| formula | system | theory | remark | Rh-P distance in the transition state (breaking bond) [Å] | magnitude of the transition state's imaginary frequency (rigid slab) [cm-1] | net Bader charge on the adsorbate in the transition state [e] | zero-point correction to the forward barrier [eV] |
|---|---|---|---|---|---|---|---|
| dissociation of adsorbed RhCl(PF₃)₂ to adsorbed RhCl(PF₃) and PF₃ on the Rh(111) surface with CH₃ preadsorbed at a coverage of 6.4 nm⁻² | periodic surface cell of 1.57 square nanometres | rev-vdW-DF2 | the barrier may be too high, as the path starts above the reactants' lowest state | 3.13 | 73 | -0.43 | -0.02 |